formula	symmetry	method	result
Gd2O12S3	R-3c	r²SCAN	⟨V_Bader⟩(Gd) 15.1 Å3; ⟨V_Bader⟩(S) 3.4 Å3; ⟨V_Bader⟩(O) 17.8 Å3
C19H17NS	P-1	r2SCAN+rVV10	⟨V_Bader⟩(C) 10.8 Å3; ⟨V_Bader⟩(H) 6.1 Å3; ⟨V_Bader⟩(N) 16.5 Å3; ⟨V_Bader⟩(S) 22.6 Å3
Cl6InKV	P-31c	r2SCAN+U+rVV10	⟨V_Bader⟩(K) 21.6 Å3; ⟨V_Bader⟩(In) 13.7 Å3; ⟨V_Bader⟩(V) 11.3 Å3; ⟨V_Bader⟩(Cl) 32.3 Å3
CuO4P	P2_1/c	r²SCAN	⟨V_Bader⟩(Cu) 9.0 Å3; ⟨V_Bader⟩(P) 2.8 Å3; ⟨V_Bader⟩(O) 13.9 Å3
Tl5GaBr6	C2/m	r2SCAN+rVV10	⟨V_Bader⟩(Tl) 32.7 Å3; ⟨V_Bader⟩(Ga) 24.9 Å3; ⟨V_Bader⟩(Br) 38.3 Å3
GeNPtSr2	P2_1/m	r²SCAN	⟨V_Bader⟩(Sr) 19.7 Å3; ⟨V_Bader⟩(Pt) 37.8 Å3; ⟨V_Bader⟩(Ge) 18.9 Å3; ⟨V_Bader⟩(N) 19.4 Å3
Sc3P2S	Immm	r²SCAN	⟨V_Bader⟩(Sc) 10.5 Å3; ⟨V_Bader⟩(P) 26.9 Å3; ⟨V_Bader⟩(S) 25.1 Å3
KMnF4·H2O	C2/c	r2SCAN+U	⟨V_Bader⟩(K) 19.5 Å3; ⟨V_Bader⟩(Mn) 7.6 Å3; ⟨V_Bader⟩(O) 16.6 Å3; ⟨V_Bader⟩(H) 1.7 Å3; ⟨V_Bader⟩(F) 14.9 Å3
AgCa2	C2/m	r²SCAN	⟨V_Bader⟩(Ca) 23.4 Å3; ⟨V_Bader⟩(Ag) 49.3 Å3
AgIn4Ga2	Cc	r²SCAN	⟨V_Bader⟩(Ag) 22.6 Å3; ⟨V_Bader⟩(In) 25.4 Å3; ⟨V_Bader⟩(Ga) 21.5 Å3
Ni2Pt3Zn	P4/mmm	r²SCAN	⟨V_Bader⟩(Ni) 9.9 Å3; ⟨V_Bader⟩(Pt) 17.0 Å3; ⟨V_Bader⟩(Zn) 10.1 Å3
C8H8Cl2O4S	P-1	r2SCAN+rVV10	⟨V_Bader⟩(C) 7.0 Å3; ⟨V_Bader⟩(H) 5.3 Å3; ⟨V_Bader⟩(O) 16.6 Å3; ⟨V_Bader⟩(S) 25.2 Å3; ⟨V_Bader⟩(Cl) 30.2 Å3
Co3Ni13	Amm2	r²SCAN	⟨V_Bader⟩(Co) 10.3 Å3; ⟨V_Bader⟩(Ni) 10.6 Å3
AuPt6Zn	P4/mmm	r²SCAN	⟨V_Bader⟩(Pt) 16.2 Å3; ⟨V_Bader⟩(Au) 15.5 Å3; ⟨V_Bader⟩(Zn) 9.6 Å3
Sc7Mg2	P-31m	r²SCAN	⟨V_Bader⟩(Sc) 22.3 Å3; ⟨V_Bader⟩(Mg) 27.9 Å3
AmCl4	P-1	r2SCAN+rVV10	⟨V_Bader⟩(Am) 19.4 Å3; ⟨V_Bader⟩(Cl) 29.5 Å3
C34H32Cl4CuN6O2	P-1	r2SCAN+rVV10	⟨V_Bader⟩(N) 11.2 Å3; ⟨V_Bader⟩(H) 6.3 Å3; ⟨V_Bader⟩(Cu) 12.2 Å3; ⟨V_Bader⟩(C) 10.4 Å3; ⟨V_Bader⟩(O) 12.8 Å3; ⟨V_Bader⟩(Cl) 32.1 Å3
CaMgGa2	Pnma	r²SCAN	⟨V_Bader⟩(Ca) 15.6 Å3; ⟨V_Bader⟩(Mg) 8.5 Å3; ⟨V_Bader⟩(Ga) 33.8 Å3
C10H10O12Zn2	P2_1/c	r2SCAN+rVV10	⟨V_Bader⟩(Zn) 10.2 Å3; ⟨V_Bader⟩(H) 2.7 Å3; ⟨V_Bader⟩(C) 7.8 Å3; ⟨V_Bader⟩(O) 16.0 Å3
N2UV	Pnma	r²SCAN	⟨V_Bader⟩(U) 15.8 Å3; ⟨V_Bader⟩(V) 9.3 Å3; ⟨V_Bader⟩(N) 10.5 Å3
B6RhSc2	Pbam	r²SCAN	⟨V_Bader⟩(Sc) 9.3 Å3; ⟨V_Bader⟩(Rh) 14.2 Å3; ⟨V_Bader⟩(B) 8.9 Å3
Cd3MoNa4O8	R-3m	r²SCAN	⟨V_Bader⟩(Na) 8.2 Å3; ⟨V_Bader⟩(Cd) 14.8 Å3; ⟨V_Bader⟩(Mo) 8.7 Å3; ⟨V_Bader⟩(O) 14.4 Å3
Au2FePt	P4mm	r²SCAN	⟨V_Bader⟩(Fe) 10.2 Å3; ⟨V_Bader⟩(Pt) 17.5 Å3; ⟨V_Bader⟩(Au) 17.7 Å3
AsCs3O3	P2_13	r2SCAN+rVV10	⟨V_Bader⟩(Cs) 34.6 Å3; ⟨V_Bader⟩(As) 22.5 Å3; ⟨V_Bader⟩(O) 16.8 Å3